clean Ru(0001) surface, surface Ru atom (bonded to 9 Ru, and to 2 C of the adsorbate; 0.2 Å above the adsorbate-free surface's top heavy atom) beside intact adsorbed CoCp(CO)2, adsorption density 0.99 nm⁻²; r2SCAN+rVV10 (remark: at best metastable, as a reacted form is lower); shortest bond length Ru-Ru 2.70 Å; longest bond length Ru-Ru 2.78 Å; bond length Ru-C (to the adsorbate) 2.14 Å